Q: What does DFT-r2SCAN give for AgCu4PtSn2 [Pmm2]?
A: The volume per atom is 15.2 Å3/atom.

Task: estimate the BEEF-vdW result for monoclinic NiNa<sub>2</sub>CuO<sub>4</sub> [P2/m].
Answer: magnetic moment 0.31 μ_B/atom